Simulation summary

compound & space group & system & method & remark & result \\
\hline
LaTaN2O & Fmmm & +1.5% biaxial strain in the (001) plane, other dimensions held & DFT (PBEsol) & - & average electron effective mass 0.34 m0 \\
LiHoO2 & R-3m & - & r2SCAN meta-GGA & - & E_form -3.16 eV atom⁻¹ \\
TaWCr2C4 & C2/m & on the lattice of TaWV2C4 & r2SCAN meta-GGA & - & electronic density of states near the Fermi level (within about 0.2 eV) 0.392 states/eV per atom; spin polarisation in the vicinity of the Fermi level 17.26 %; largest atomic spin magnetic moment 2.273 μB \\
Ni2InCuSn4 & P-3m1 & - & HSE06 hybrid DFT & - & volume per atom 19.7 Å3/atom \\
AgW3 & Fm-3m & - & EAM (force field) & without LO-TO splitting & ω_max(Γ) 194 cm⁻¹ \\
Sc2CoNiZn2 & C2/m & - & WC & - & electronic density of states near the Fermi level (within about 0.4 eV) 0.780 states/eV per atom \\
Sc4CdCu2Zn & R-3m & +1.5% biaxial strain in the (0001) plane, other dimensions held & r2SCAN meta-GGA & - & average distance from each atom to its closest neighbor 2.836 Å; min. Cd–1NN distance 2.960 Å; maximum distance from Cd to its first-shell neighbors 3.351 Å \\
Cu2C3S3 & P-1 & - & WC & - & electronic density of states near the Fermi level (within about 0.4 eV) 0.236 states/eV per atom \\